First-principles data

When CH2CH2I adsorbed on Pt(111) is calculated with rev-vdW-DF2, the shortest C–Pt bond length between adsorbate and surface is 2.09 Å, the shortest I–Pt bond length between adsorbate and surface is 2.69 Å, the r_max(C–H), adsorbate-internal bonds is 1.11 Å, the C–C bond length in the adsorbate is 1.49 Å and the d(C–I) in the adsorbate is 2.29 Å.